In2AlP2As(11-20) surface (space group P3m1, trigonal), 4.2-Å-thick slab; DFT (LDA); electron affinity (EA) 3.8 eV
CoGa2(001) surface (space group P4/mmm, tetragonal), 17.1-Å-thick slab; DFT-PBE; vacuum work function 4.1 eV
Ni3Fe(100) surface (space group I4/mmm, tetragonal), 5.2-Å-thick slab; DFT-PBEsol; γ_surf 2.8 J m-2
WMo3SeTe7 (space group Pm), sheet, 2 layers; PBE+D3(BJ); average nearest-neighbour interatomic distance 2.703 Å; thickness excluding van der Waals radii 23.95 Å; mean layer spacing 13.32 Å